crystal	space group	method	bulk modulus [GPa]
CsAgC2	P4/mmm	SevenNet-l3i5 (machine-learned potential)	28